TiN(001)/a-Ta2O5/TiN(001) MIM structure with 5.2 added oxygen atoms per nm², O atom (bonded to 2 Ta at 1.81 to 2.03 Å with an angle of 132°; 3.7 Å into the amorphous Ta2O5 from the electrode's outer plane) in a stack; r2SCAN ΔSCF (remark: atoms' shifts narrowly missed their lab check; one small model of the interface; the oxide's binding energies are probably too high); O 1s XPS peak position in binding energy (EF = 0, calibrated to one measured peak) 529.91 eV
InGaZnO4 (amorphous, 6.9 surface OH per nm²), surface O atom (bonded to Ga, and to In of the adsorbate; accepting an H bond from O; 0.5 Å below the adsorbate-free surface's top heavy atom) beside the adsorbed product of the step O-In(NMe2)2* + H2O → O-In(NMe2)(OH)* + HNMe2 (earlier: In(NMe2)3 monomer binds at O-H and loses NMe2 as HNMe2), adsorbate coverage of 0.86 per nm²; HSE06 ΔSCF on r2SCAN+rVV10 geometries (remark: its lab check passed, but had no case like this; one small patch, and a learned potential made the glass; the surface is metastable, as it has a lower form; the product may have lower forms); O 1s BE (vs. E_vac of the adsorbate-free surface, one-point calibration to experiment) 534.59 eV; ΔBE(O 1s) vs. the substrate peak 0.05 eV
amorphous Si3N4 (NH2: 4.3 nm⁻², NH: 4.3 nm⁻²), O atom (bonded to Ru; accepting 2 H bonds from N) of intact adsorbed RuO4, adsorbate coverage of 0.86 per nm²; r2SCAN ΔSCF on r2SCAN+rVV10 geometries (remark: its lab check passed, but had no case like this; one small patch, and a learned potential made the glass; the surface is metastable, as it has a lower form; a bond of the surface opens; less sure, as electrons probably drifted into a level that the hole pulls down); O 1s BE (vs. E_vac of the adsorbate-free surface, one-point calibration to experiment) 534.56 eV
SiO2 (amorphous, 4.1 surface OH per nm²), surface O atom (bonded to H and Si, and to Hf of the adsorbate; donating an H bond to O; 0.5 Å below the adsorbate-free surface's top heavy atom) beside intact adsorbed HfF4, adsorbate coverage of 0.69 per nm²; HSE06 ΔSCF on r2SCAN+rVV10 geometries (remark: its lab check passed, but had no case like this; one small patch, and a learned potential made the glass; the surface is metastable, as it has a lower form); O 1s BE (vs. E_vac of the adsorbate-free surface, one-point calibration to experiment) 538.72 eV; ΔBE(O 1s) vs. the substrate peak 0.55 eV